r²SCAN+D3(BJ) predicts that trigonal Se in P3221 has a bulk modulus of 19 GPa. As measured, it has a bulk modulus of 9.1 GPa (hexagonal, 298 K).